Computed values

[DFT-HSE06] La₈Ge₅As (I4̄): density of states N(E) averaged over approximately EF ± 0.4 eV = 0.546 states/eV per atom
[DFT-r2SCAN] Co₇Ge₃Si (P3m1), nickel atom occupying a cobalt lattice site (next to 6 Co, 2 Ge and 3 Si), 1 in 21 (remark: doubtful: the cells may differ in a second way, such as a distortion that only some of them made, so their differences needn't come from the stated change): density of states N(E) averaged over approximately EF ± 0.4 eV = 0.685 states/eV per atom, spin polarization P close to the Fermi level = -34.73 %
[rev-vdW-DF2] TaSn3S7Se (P3m1): density of states N(E) averaged over approximately EF ± 0.4 eV = 0.207 states/eV per atom
[r²SCAN+rVV10] Pb₂SnGe₂Si (Cm): density of states N(E) averaged over approximately EF ± 0.4 eV = 0.160 states/eV per atom
[DFT-r2SCAN] ordered Zr₀.₅Ti₀.₅F₃ (R3̄m), hafnium atom occupying a zirconium lattice site, 1 in 4 (remark: doubtful: the cell isn't fully relaxed): density of states N(E) averaged over approximately EF ± 0.4 eV = 0.394 states/eV per atom, net spin magnetic moment per cell = 0.000 Bohr magnetons, largest local spin magnetic moment μ_spin = 1.401 Bohr magnetons
[DFT-HSE06] MgNb2C (Cm) (remark: doubtful: the average over energy may be far from the value at the Fermi level itself, and can even change the other way): density of states N(E) averaged over approximately EF ± 0.4 eV = 0.418 states/eV per atom
[DFT-HSE06] Au4InP10 (R3m), neutral N interstitial, 30-atom cell: density of states N(E) averaged over approximately EF ± 0.4 eV = 0.185 states/eV per atom
[OFR2] CrSc₂C₂ (C2/m): density of states N(E) averaged over approximately EF ± 0.4 eV = 0.595 states/eV per atom
[DFT-HSE06] Al₆CuIrTi (P4mm), neutral aluminum vacancy defect (next to 6 Al, 2 Cu and 2 Ir), 36-atom cell: density of states N(E) averaged over approximately EF ± 0.4 eV = 0.328 states/eV per atom
[DFT (LDA)] Sn₄Si₃Ge₅ (Cm): density of states N(E) averaged over approximately EF ± 0.4 eV = 0.102 states/eV per atom
[DFT-r2SCAN] Ag₄YMg₆ (P6̄m2), neutral magnesium vacancy defect (13-fold site), 33-atom cell: density of states N(E) averaged over approximately EF ± 0.4 eV = 0.412 states/eV per atom
[DFT-HSE06] hcp elemental silver (P6₃/mmc), substitutional lithium dopant, 4.17% Li (remark: doubtful): density of states N(E) averaged over approximately EF ± 0.4 eV = 0.208 states/eV per atom